Cl-adsorbed Pd(110) (θ = 9.3 Cl/nm², initially adsorbate-free surface), 0.86 nm² surface cell
functional: rev-vdW-DF2//r2SCAN+rVV10
remark: a rebuilt layer, which a real surface needn't reach; its electronic state is in doubt; r2SCAN+rVV10 missed its lab check on level shifts; r2SCAN+rVV10's magnetism here may be an artefact
work function Φ: 6.09 eV
ΔΦ relative to the unmodified surface: 1.05 eV

tantalum(III) nitride (P-6m2, no. 187), free-standing 0.44 nm diameter [0001] nanowire, 4 atoms/cell, cell formula Ta2N2
functional: RPBE on rescaled r2SCAN geometries
remark: this method missed its lab check on elements' work functions
work function: 4.54 eV

I-adsorbed Ir(111) (θ = 11.8 I/nm², initially adsorbate-free surface), 0.76 nm² surface cell
functional: RPBE//r2SCAN+rVV10
remark: a rebuilt layer, which a real surface needn't reach; r2SCAN+rVV10 missed its lab check on level shifts
work function Φ: 5.97 eV
ΔΦ relative to the unmodified surface: 0.61 eV

Mg adatom on free-standing graphene with a divacancy having 4 edge C atoms substituted by N, adsorption geometry, 70-atom sheet under periodic boundary conditions
functional: r2SCAN+rVV10
φ on the metal-atom side: 4.08 eV

CHC on Ru(10-11), surface cell area 0.93 nm²
functional: rev-vdW-DF2
WF at 1.1 per nm²: 4.97 eV
mean Bader charge per adsorbate at 1.1 per nm²: -0.78 e
WF at 2.2 per nm²: 4.79 eV
mean Bader charge per adsorbate at 2.2 per nm²: -0.74 e
WF at 3.2 per nm²: 4.58 eV
mean Bader charge per adsorbate at 3.2 per nm²: -0.75 e

ethylbenzene/Mo(321) adlayer system, 1.11 nm² cell, PhEt: ethylbenzene
functional: rev-vdW-DF2
WF at 3.6 per nm²: 3.20 eV
mean Bader charge per adsorbate at 3.6 per nm²: -1.08 e

pseudomorphic Fe/TiC(100) with a clean substrate surface, θ = 2 ML
functional: r2SCAN+rVV10
work function Φ: 4.00 eV
nearest-neighbour distance between first-layer atoms and substrate C atoms: 1.90 Å
mean Bader charge per first-layer atom: 0.05 e
layer-resolved Hirshfeld spin moment per atom of the top layer, absolute value: 3.18 μ_B
E_d − E_F of the surface layer: -1.11 eV

an adlayer of OH on Ni/Si-terminated NiSi(010) (axes b < a < c), 1.16 nm² cell
functional: rev-vdW-DF2
remark: the surface itself rearranges; lies above a mixture of thinner and denser layers in rev-vdW-DF2
WF at 9.5 per nm²: 4.75 eV
mean Bader charge per adsorbate at 9.5 per nm²: -0.77 e

adlayer of Me-amd on Ni-terminated δ-Ni2Si(100) (axes b < a < c), 1.05 nm² cell, Me-amd: N,N'-dimethylacetamidinate
functional: rev-vdW-DF2
WF at 3.8 per nm²: 2.44 eV
mean Bader charge per adsorbate at 3.8 per nm²: -0.72 e

an adlayer of CoCp on Al/Co-terminated CoAl(110), 1.6 nm² cell
functional: rev-vdW-DF2
remark: the program warned about an electronic state
WF at 4.4 per nm²: 4.00 eV
mean Bader charge per adsorbate at 4.4 per nm²: -0.53 e

CH adsorbed on PtSi(011) with Si termination (axes b < a < c), surface cell area 1.58 nm²
functional: rev-vdW-DF2
WF at 0.6 per nm²: 4.95 eV
mean Bader charge per adsorbate at 0.6 per nm²: -1.39 e

copper dialuminide (I4/mcm, no. 140), free-standing 0.83 nm diameter [001] nanowire, 18 atoms/cell, cell formula Al12Cu6
functional: r2SCAN
remark: this method missed its lab check on elements' work functions
work function: 4.62 eV

pseudomorphic Ti on Au(110), 3 monolayers
functional: r2SCAN+rVV10
work function Φ: 3.42 eV
nearest-neighbour distance between first-layer atoms and substrate Au atoms: 2.77 Å
mean Bader charge per first-layer atom: 0.94 e
layer-resolved Hirshfeld spin moment per atom of the top layer, absolute value: 0.16 μ_B
E_d − E_F of the surface layer: 1.09 eV

ruthenium monoaluminide (Pm-3m, no. 221), free-standing 0.95 nm diameter [100] nanowire, 16 atoms/cell, cell formula Al8Ru8
functional: RPBE on rescaled r2SCAN geometries
remark: this method missed its lab check on elements' work functions
work function: 4.19 eV

bare W(110) surface, inhibitor layer of octylphosphonic acid (bound by OctPO3H2 → PC8H18O3* + ½ H2), 1.48 nm² surface unit cell, packing density 0.7 molecules/nm²
functional: r2SCAN+rVV10
work function Φ: 3.94 eV

Mo2N (I41/amd), free-standing 0.57 nm diameter [100] nanowire, 9 atoms per repeat, as Mo6N3
functional: r2SCAN
remark: this method missed its lab check on elements' work functions; partly reconstructed from the ideal cut; magnetic here, unlike the bulk, perhaps spuriously; counted from a Fermi level inside its gap
work function: 3.87 eV